Simulation summary

Crystal  Theory  Remark  Barrier height Φ_Bn [eV]  Barrier height Φ_Bp [eV]
face-centered cubic Al (110) on a cubic Rb2S (110) substrate, lattice match 3  r2SCAN+rVV10 with HSE06 band edges  this method failed a lab check: a barrier's change between two metals on one substrate  0.530  2.43
monolayer WSSe (S side down) on Ni(111)  r2SCAN+rVV10 with HSE06 band edges  this method failed a lab check: a barrier's change between two contacts, against spectra  0.717  1.21
single-layer GaSe/ZrSiTe  r2SCAN+rVV10 with HSE06 band edges  this method failed a lab check: a barrier's change between two contacts, against spectra  1.54  1.45
face-centered cubic Pd (100) on a monoclinic TaON (111) substrate  r2SCAN+rVV10 with HSE06 band edges  this method failed a lab check: a barrier's change between two metals on one substrate  0.797  2.28
single-layer MoS2/NbN (100)  r2SCAN+rVV10 with HSE06 band edges  this method failed a lab check: a barrier's change between two contacts, against spectra  0.268  1.81
monolayer Sb2Te3 on Fe(110)  r2SCAN+rVV10 with HSE06 band edges  the sheet didn't stay whole; this method failed a lab check: a barrier's change between two contacts, against spectra  -0.340  1.07
marcasite-type NiSb2 (110) on a rhombohedral SbI3 (01-12) substrate  r2SCAN+rVV10 with HSE06 band edges  this method failed a lab check: a barrier's change between two metals on one substrate  0.939  1.25
cubic Ir (111) on a trigonal GeO2 (10-10) substrate, lattice match 2  r2SCAN+rVV10 with HSE06 band edges  this method failed a lab check: a barrier's change between two metals on one substrate  1.94  3.49
cubic TaC (100) on a cubic Rb2O (111) substrate, lattice match 3  r2SCAN+rVV10 with HSE06 band edges  this method failed a lab check: a barrier's change between two metals on one substrate  2.01  0.735
Fm-3m Au(111) on F-43m AlP(110), fit 3  r2SCAN+rVV10 with HSE06 band edges  this method failed a lab check: a barrier's change between two metals on one substrate  0.953  1.31
orthorhombic Ni3B (011) on a NaCl-type NdN (100) substrate  r2SCAN+rVV10 with HSE06 band edges  this method failed a lab check: a barrier's change between two metals on one substrate; 4f levels left out  -0.190  0.685
P42/mnm MoO2(100) on P63mc CdSe(10-10)  r2SCAN+rVV10 with HSE06 band edges  this method failed a lab check: a barrier's change between two metals on one substrate  0.547  0.911
monolayer Sb2Te3 on PtTe2  r2SCAN+rVV10 with HSE06 band edges  this method failed a lab check: a barrier's change between two contacts, against spectra  -0.0707  0.805
cubic ScSe (100) on a h-YInO3 (10-10) substrate  r2SCAN+rVV10 with HSE06 band edges  this method failed a lab check: a barrier's change between two metals on one substrate  -0.0647  3.64
tetragonal MnPd (101) on a tetragonal La2Pd2O5 (110) substrate  r2SCAN+rVV10 with HSE06 band edges  this method failed a lab check: a barrier's change between two metals on one substrate  0.720  2.14
tetragonal TiAl (101) on a tetragonal RbAgO (101) substrate  r2SCAN+rVV10 with HSE06 band edges  this method failed a lab check: a barrier's change between two metals on one substrate  0.575  2.31